Calculated properties

AlCl3 adsorbate on the clean (111) surface of copper, coverage 1.14 per nm², intact by rev-vdW-DF2 (remark: the same calculation in r2SCAN+rVV10 missed its lab check) → adsorption energy (against half a free Al2Cl6 molecule) -0.66 eV
amorphous InGaZnO4 of low density (5.24 g/cm³), In atom (bonded to 6 O; 3.03 Å from the defect) at interstitial H (charge -1; as a hydroxyl; nearest metals Ga at 2.4 Å, Zn at 2.5 Å, Ga at 2.6 Å, Zn at 2.6 Å and Zn at 3.0 Å) by HSE06 on r2SCAN geometries (remark: such values missed their lab check, which had only other elements; a learned potential made the glass; metals trap two of the electrons, and in HSE06 such forms are almost never as stable as charge +1; includes a lasting rearrangement of the glass; the sign means little, as η is near 1) → quadrupole coupling C_Q of ¹¹⁵In -115 MHz
the gas-phase dissociative ionization e⁻ + SiH3(dmae) → SiH3⁺ + dmae + 2 e⁻, dmae: 2-dimethylaminoethoxo by B2GP-PLYP-D3(BJ)//ωB97X-D3(BJ) (remark: not checked against measurements) → thermochemical threshold energy at 0 K 12.80 eV
In-Ga-O in the amorphous phase (In:Ga at. ratio 1:1), O atom (bonded to 2 In and 1 Ga; 3.27 Å from the defect) at interstitial H (charge +1; as a hydroxyl; nearest metals In at 2.7 Å, In at 2.7 Å, In at 2.9 Å, Ga at 2.9 Å and In at 3.0 Å) by LAK on r2SCAN geometries (remark: such values missed their lab check; a learned potential made the glass) → quadrupole coupling C_Q of ¹⁷O 5.03 MHz
4H-CSi in P63mc, complex formed by hydrogen at an interstitial site and a carbon-on-silicon antisite defect, 4H polytype, charge -1, on the Si site with 4 C at 1.88 to 1.89 Å, atom: C with 1 H at 1.11 Å and 3 C at 1.62 to 1.63 Å, part of the defect by r2SCAN ΔSCF (remark: such values missed their lab check; it made C-H's shift too negative) → core-level C 1s binding-energy shift (relative to the mean over C's sites in the perfect crystal) 1.14 eV
gaseous Ru(allyl)(CO), name: (allyl)(carbonyl)ruthenium by binary-encounter-Bethe (BEB) theory on Hartree-Fock orbitals with an ωB97M-V threshold (remark: not checked against measurements; Hartree-Fock's electronic state may differ from DFT's) → total electron-impact ionization cross section at 50 eV 14.9 Å², total electron-impact ionization cross section at 70 eV 15.8 Å², total electron-impact ionization cross section at 100 eV 15.6 Å², total electron-impact ionization cross section at 200 eV 12.7 Å², total electron-impact ionization cross section at 500 eV 7.62 Å², total electron-impact ionization cross section at 1000 eV 4.66 Å²
GaN in the flat-layer P6_3/mmc-type hexagonal structure (planarity imposed), 8.33% of cation sites occupied by Lu, clamped to the wurtzite phase's (0001) plane at +1% biaxial strain, one quasi-random Ga44Lu4N48 cell by GGA-PBEsol (remark: not checked against measurements) → lattice constant a 3.258 Å, lattice constant c 4.965 Å
silicon-rich a-SiN:H ([H] = 13 at.%, cell composition Si52N56H16), reaction Si-N + NH3 → Si-NH2 + H-N of one molecule with one Si-N bond, at one 1.78 Å bond picked for a low transition state, with the attacked Si bonded to 3 N and 1 Si, and the leaving N to 3 Si at angles of 103° and 113° to the bond by transition-state theory on r2SCAN+rVV10 (remark: not checked against measurements; the glass is a bond-switching model; may be several orders of magnitude too high; no tunnelling or back reaction) → log10 of the rate constant in s⁻¹ (once the molecule is beside the bond, 25 °C) -0.8, log10 of the rate per bond in s⁻¹ (in equilibrium with the gas at 1 bar, 25 °C) -0.8
aqueous etch step in which H2O breaks the Si-O bond of SiH3-OSiH3 (a cluster representing HSQ), 3 further explicit waters, in pure water, associative path by PBE0-D3(BJ)/SMD//B3LYP-D4 (remark: this method missed its lab check) → Gibbs energy of the reactant complex relative to the separated reactants (25 °C) 23.5 kJ/mol, Gibbs energy of the intermediate relative to the separated reactants (adduct, 25 °C) 79.4 kJ/mol, Gibbs energy of the product complex relative to the separated reactants (25 °C) 24.0 kJ/mol
amorphous In-Ga-Zn oxide (In:Ga:Zn = 3:1:2), O atom (bonded to 2 In and 1 Ga; 3.36 Å from the defect) at interstitial H (charge -1; as a hydroxyl; nearest metals Ga at 2.4 Å, In at 2.6 Å, In at 2.7 Å, Zn at 3.3 Å and In at 3.6 Å) by r²SCAN (remark: such values missed their lab check; a learned potential made the glass; it may ionize in a larger cell; metals trap two of the electrons, and in HSE06 such forms are almost never as stable as charge +1) → quadrupole coupling C_Q of ¹⁷O -4.62 MHz, field-gradient asymmetry η 0.85
In-Ga-O in the amorphous phase (In:Ga at. ratio 1:5), O atom (neighbours Ga at 1.89 Å (which has 3 O), Ga at 1.93 Å (5 O), Ga at 1.94 Å (4 O); 2.62 Å from the defect) at an O vacancy holding one H (charge 0; as H on metal; the missing O was bonded to 3 Ga; nearest metals Ga at 1.8 Å, Ga at 1.9 Å, Ga at 2.2 Å, Ga at 3.3 Å and In at 3.9 Å) by HSE06 on r2SCAN geometries (remark: a learned potential made the glass; the structure isn't a minimum in HSE06; this form is never the stable one in HSE06) → net s spin on the atom (in its PAW sphere) 0.010 electrons, net p spin on the atom (in its PAW sphere) 0.043 electrons
α-cristobalite SiO2(101) at a single-silanol coverage of 4.9 groups/nm², etch step (*O)3Si(CF3) + HF(g) → (*O)2SiF(CF3) + *OH (HF breaking the Si-O back bond), 1.63 nm² cell by r2SCAN+rVV10 (remark: charges from the smooth valence density) → Bader charge of the reacting O atom at the transition state -1.56 e, Bader charge of the reacting Si atom at the transition state 3.15 e, Bader charge of the reacting F atom at the transition state -0.80 e, Bader charge of the reacting H atom at the transition state 0.69 e
w-GaN:Lu with Lu at 33.3% of cation sites, (0001) film at -1% biaxial strain, one quasi-random Ga32Lu16N48 cell by GGA-PBEsol (remark: not checked against measurements) → static permittivity perpendicular to c (at fixed strain) 10.84, static permittivity along c (at fixed strain) 12.99
w-AlN:In with In at 33.3% of cation sites, stress-free, one quasi-random Al32In16N48 cell, single domain by GGA-PBEsol (remark: not checked against measurements) → elastic constant C11 307 GPa, elastic constant C12 124 GPa, elastic constant C13 101 GPa, elastic constant C33 315 GPa, elastic constant C44 82 GPa
amorphous TiO2 with 4.1 OH/nm², inhibitor layer of butylphosphonic acid (bound by BuPO3H2 + OH* → PC4H10O3* + H2O), 1.46 nm² cell by rev-vdW-DF2//r2SCAN+rVV10 (remark: r2SCAN+rVV10 missed its lab check on layers' densities and losses; one patch of a glass that a learned potential made) → saturation coverage (until sites run out or further molecules gain over 1.1 eV less than the first) 3.4 molecules per nm²
AlAs in F-43m, 1/2[1-10](111) slip, in the shuffle set, under 2% compressive biaxial strain in the plane by r²SCAN (remark: not checked against measurements) → unstable stacking fault energy (also relaxed sideways) 1076 mJ/m², fraction of the slip at the energy's maximum (also relaxed sideways) 0.5
clean Si(001)-2×1, band of the umbrella of SiH3 bonded to Si (mixed with the wag of SiH2 bonded to C and Si; one mode per cell) at the reacting site after the step Si2H6(g) → Si2H5* + H* (at the two atoms of one dimer (bare Si and bare C)), 2.4 nm² cell by r2SCAN+rVV10 (remark: not checked against measurements; this method's intensities are noisy on Si and Ge, and weak ones by twofold or more; the product may have lower forms) → infrared intensity (per cell, field normal to the surface) 0.5 km/mol
Ru segregant at the coincidence interface between Cu(111) and β-Si3N4(0001), one solute atom per 0.50 nm², matched at 9:1 surface cells, rotated by 0°, Si3N4 strained by -0.3% and -0.3% by r²SCAN (remark: not checked against measurements; an idealized interface, with no sites tried inside the Si3N4) → segregation energy from a substitutional site in bulk Cu (negative if bound) (most stable site) -0.43 eV
the gas-phase dissociative ionization e⁻ + RhCp(C2H4)(CO) → Rh(C2H4)(CO)⁺ + Cp + 2 e⁻ by PBE0-D3(BJ)//ωB97X-D3(BJ) (remark: not checked against measurements; a ground state's spin is unsure) → thermochemical threshold energy at 0 K 10.81 eV
Ga-Zn-O in the amorphous phase (Ga:Zn at. ratio 1:1), Zn atom (bonded to 4 O at 1.89 to 2.46 Å), defect-free, quenched sample 1 by r²SCAN (remark: such values missed their lab check; a learned potential made the glass) → quadrupole coupling C_Q of ⁶⁷Zn 43.3 MHz, field-gradient asymmetry η 0.15
CH3CCH* → CH3CC* + H* on Mo(111) by rev-vdW-DF2 (remark: not checked against measurements) → reaction energy (each species adsorbed separately) -0.34 eV
reaction Ti(CH3CH(CH3)O)4(g) + 2 SiH3N(CH3)2(g) → TiSi2(s) + 4 CH3C(CH3)O(g) + 2 CH3NCH2(g) + 6 H2(g) by RPBE//rev-vdW-DF2 (remark: this method missed its lab check, putting depositions too far uphill) → electronic reaction energy 6.77 eV, reaction free energy with each gas at 1 bar (200 °C) -0.42 eV, reaction free energy with each gas at 1 bar (300 °C) -1.67 eV, reaction free energy with each gas at 1 bar (400 °C) -2.93 eV
adsorbed Co(CO)4 on Si-terminated CoSi2(111) by optB88-vdW//rev-vdW-DF2 (remark: the same calculation in rev-vdW-DF2 missed its lab check) → adsorption energy (negative if bound) -1.81 eV, formation energy (against Co(s), CH4(g), H2O(g) and H2(g)) 6.41 eV
Nb–Cd pair (neutral atoms, isolated), lowest electronic state found, relative to the separate atoms by scalar-relativistic LDA (remark: not checked against measurements) → interaction energy (0.7 Å apart) 962.1 eV, interaction energy (0.8 Å apart) 565.9 eV, interaction energy (0.9 Å apart) 341.2 eV, interaction energy (1 Å apart) 213.1 eV, interaction energy (1.1 Å apart) 137.2 eV, interaction energy (1.2 Å apart) 90.21 eV